First-principles data

Task: estimate the HSE06 result for a Si dangling bond (backed by two Si and one O) near the interface of SiO2 on Si(001) (1.2 Å into the Si from interface 1, total charge 0, reaction: Si• + HCl → Si-Cl + H) (remark: one path at one site in one model; the released atom ends up bonded, not free; an end point may not be fully relaxed; the path dips below its start; the path dips below its end; not checked against measurements).
Answer: reaction energy ΔEr (EFS − EIS) -0.86 eV

Task: estimate the r2SCAN result for a gallium dangling bond back-bonded to three nitrogen atoms near the interface of Si₃N₄ on polar GaN faces (0.6 Å into the GaN from interface 1, the Ga face, (0001), of GaN against Si3N4, total charge 0, reaction: among the atoms of Ga-H + HF, a step that breaks Ga-H, Ga-F, Si-F and N-H and forms Ga-F and H-H) (remark: one path at one site in one model; not checked against measurements).
Answer: reaction energy ΔEr (EFS − EIS) 0.46 eV

Task: estimate the RPBE result for Si dangling bond with two Si and one O back bonds near the Si(001)/HfSiO₄ interface (0.6 Å into the Si from interface 2, the lower (001) face of Si against HfSiO4, total charge 0, reaction: Si• + HF → Si-F + H) (remark: one path at one site in one model; the released atom ends up bonded, not free; not checked against measurements).
Answer: reaction energy ΔEr (EFS − EIS) -0.54 eV

Task: estimate the r2SCAN result for a threefold-coordinated N with a dangling bond (bonded to three Ga) near the Al₂SiO₅/GaN(0001) interface (1.1 Å into the GaN from interface 2, the N face, (000-1), of GaN against Al2SiO5, total charge 0, reaction: N• + H2 → N-H + H) (remark: one path at one site in one model; the start was held apart, and is no minimum; the released atom ends up bonded, not free; not checked against measurements).
Answer: reaction energy ΔEr (EFS − EIS) -0.73 eV

Q: What does HISS give for a Si dangling bond with three C back bonds near the interface of SiO₂ on 4H-SiC{0001} polar faces (0.8 Å into the 4H-SiC from interface 1, the Si face, (0001), of 4H-SiC against SiO2, total charge 0, reaction: Si• + HF → Si-F + H) (remark: one path at one site in one model; the released atom ends up bonded, not free; not checked against measurements)?
A: The reaction energy ΔEr (EFS − EIS) is -1.90 eV.

Q: What does r²SCAN+rVV10 give for a regular Si-O bond near the interface of amorphous La2O3 on amorphous SiO2 (2.7 Å into the amorphous SiO2 from interface 1, total charge 0, reaction: Si-O + H2O → Si-OH + H-O) (remark: one path at one site in one model; not checked against measurements)?
A: The reaction energy ΔEr (EFS − EIS) is -1.57 eV.

Task: estimate the HSE06 result for regular Hf-O bond near the a-HfO₂/a-In₂O₃ interface (2.0 Å into the amorphous HfO2 from interface 1, total charge 0, reaction: among the atoms of Hf-O + HF, a step that breaks In-O, In-O, In-O, In-O, In-O, Hf-O, Hf-O, Hf-F, Hf-O, Hf-O and Hf-F and forms In-O, In-O, In-O, In-O, Hf-O, Hf-O, Hf-F, Hf-F, Hf-O and Hf-O) (remark: one path at one site in one model; may include a change elsewhere in the stack; not checked against measurements).
Answer: reaction energy ΔEr (EFS − EIS) 0.63 eV

Task: estimate the HSE06 result for a silicon dangling bond back-bonded to three nitrogen atoms near the interface of Si₃N₄ on polar Al₀.₂₅Ga₀.₇₅N faces (1.0 Å into the amorphous Si3N4 from interface 2, the N face, (000-1), of Al0.25Ga0.75N against Si3N4, total charge 0, reaction: Si-H → bare Si + H on a nearby anion) (remark: one path at one site in one model; not checked against measurements).
Answer: reaction energy ΔEr (EFS − EIS) 1.51 eV

Task: estimate the HSE06 result for regular O atom near the a-HfO₂/a-InGa₃Zn₂O₈ interface (6.3 Å into the amorphous InGa3Zn2O8 from interface 2, total charge +1, reaction: O-H → H on another O, sought towards the channel's middle) (remark: one path at one site in one model; the start is hardly a minimum; the reactants have a lower arrangement; the products have a lower arrangement; not checked against measurements).
Answer: reaction energy ΔEr (EFS − EIS) -0.79 eV

Q: What does HSE06 give for a regular Al-O bond near the interface of amorphous Al2O3 on amorphous In3GaZn2O8 (0.0 Å into the amorphous Al2O3 from interface 1, total charge 0, reaction: among the atoms of Al-O + H2, a step that breaks In-O, In-O, Zn-O, O-Al, O-Al, Al-O and H-H and forms Ga-H, Ga-O, In-H, Zn-O, Zn-O, O-Al, O-H and Al-O) (remark: one path at one site in one model; may include a change elsewhere in the stack; not checked against measurements)?
A: The reaction energy ΔEr (EFS − EIS) is 0.36 eV.

Task: estimate the HISS result for an O vacancy near the interface of monoclinic HfO₂(001) on amorphous SiO₂ (0.2 Å into the monoclinic HfO2 from interface 1, total charge +1, reaction: H in the O vacancy → the vacancy + H on a nearby anion) (remark: one path at one site in one model; an end point may not be fully relaxed; the path dips below its start; not checked against measurements).
Answer: reaction energy ΔEr (EFS − EIS) 1.69 eV

Task: estimate the HISS result for regular Zn-O bond near the a-HfO₂/a-InGaZn₄O₇ interface (0.2 Å into the amorphous HfO2 from interface 1, total charge 0, reaction: among the atoms of Zn-O + HF, a step that breaks Zn-O, Zn-O, Hf-O, Hf-F, Hf-O, Hf-O, Hf-F, Hf-O and O-H and forms Ga-O, Hf-O, Hf-O, Hf-O, Hf-F, Hf-F and O-H) (remark: one path at one site in one model; not checked against measurements).
Answer: reaction energy ΔEr (EFS − EIS) 0.26 eV

Q: What does HSE06 give for V_O near the a-SiO₂/a-InGaZnO₄ interface (3.1 Å into the amorphous InGaZnO4 from interface 2, total charge 0, reaction: the O vacancy + H2 → 2 H on its cations) (remark: one path at one site in one model; an end point may not be fully relaxed; the path dips below its start; the path dips below its end; the reactants have a lower arrangement; not checked against measurements)?
A: The reaction energy ΔEr (EFS − EIS) is -0.96 eV.

Task: estimate the RPBE result for regular In-O bond near the a-HfO₂/a-In₃GaZn₂O₈ interface (2.3 Å into the amorphous In3GaZn2O8 from interface 1, total charge 0, reaction: among the atoms of In-O + HF, a step that breaks O-H and forms O-H) (remark: one path at one site in one model; not checked against measurements).
Answer: reaction energy ΔEr (EFS − EIS) 0.34 eV

Q: What does HISS give for a near-interface Si dangling bond backed by three Si, Al₂O₃ on Si(001) (0.9 Å into the Si from interface 1, the upper (001) face of Si against Al2O3, total charge 0, reaction: Si-H + H2O → Si-OH + H2) (remark: one path at one site in one model; an end point may not be fully relaxed; the path dips below its end; not checked against measurements)?
A: The reaction energy ΔEr (EFS − EIS) is -0.32 eV.

Task: estimate the HSE06 result for V_O near the a-Al₂O₃/a-SiO₂ interface (0.5 Å into the amorphous SiO2 from interface 1, total charge +1, reaction: H in the O vacancy → the vacancy + H on a nearby anion) (remark: one path at one site in one model; the products have a lower arrangement; not checked against measurements).
Answer: reaction energy ΔEr (EFS − EIS) 1.38 eV